Computed values

Formula; Space group; Functional; Energy of mixing from MgZn3Se3Te and MgZn3S3Te in the Amm2 structure [meV/atom]
MgZn3Se2STe; Pm; rMS-RPBEl; 8.927